DFT results

When the N_{Te} defect in BaY2Te4 in Pnma (4c position, (x, y, z) = (0.09, 0.25, 0.58)) is calculated with r2SCAN+rVV10 with HSE06 band edges, the charge-state transition level (0/-) referenced to the VBM is 0.03 eV and the charge-state transition level (0/-) under the CBM is 1.38 eV.